Calculated properties

Measurements on Si3N4 (amorphous) find a band gap of 5.0 eV (stoichiometric). r2SCAN meta-GGA gives β-silicon nitride (P63 starting geometry) a calculated energy gap of 5.00 eV.